According to r2SCANh, MgMn2O2P2Sr2 [P-3m1] has a band gap calculated with the r2SCANh hybrid functional of 2.02 eV and an Eg,dir − Eg (r2SCANh) of 0.00 eV.
According to r2SCAN, IrMg3O5 [Pmmm] has a formation energy per atom of -2.05 eV atom⁻¹.